Calculated properties

## CaPtAg [Cmcm]
r2SCAN results
reflectance at a wavelength of 450 nm: 45 %
reflectance at a wavelength of 550 nm: 52 %
reflectance at a wavelength of 633 nm: 58 %
reflectance at a wavelength of 650 nm: 58 %